Simulation summary

With rigid-ion Morse (force field), we obtain for a (010)-oriented SnTiO₄ surface in Cmmm (13.3 Å thick film) a γ_surf of 1.80 J m⁻².
With SevenNet-l3i5 (machine-learned potential), we obtain for Li₂SbAsO₆ in R3 a bulk modulus B_0 of 78 GPa.
With HSE06@PBE, we obtain for a (010)-oriented CdNa₂Cl₄ surface in Pbam (11.8 Å thick film) a computed direct band gap of 5.345 eV.
With DFT (LDA), we obtain for a (111) slab of Ir₃Hf (ca. 9 Å thick) a D(E) averaged from about 0.2 eV below to about 0.2 eV above E_F of 1.062 states/eV per atom.
With DFT-PBE, we obtain for a (110)-oriented PdZnMg₂ surface in Fm-3m (9.1 Å thick film) a computed energy band gap of 0.00 eV.
Calculations on Co₂As in Pnma with DFT-PBEsol yield a computed energy band gap of 0.00 eV.
Calculations on GeSiO4 in C2221 with DFT-PBEsol yield an a of 7.075 angstrom, a b of 7.080 angstrom and a lattice parameter c of 7.013 angstrom.
With DFT-PBE, we obtain for a (110)-oriented ordered Si₀.₅Sn₀.₂₅Ge₀.₂₅ surface in P4/mmm (10.9 Å thick film) a workfunction of 4.40 eV.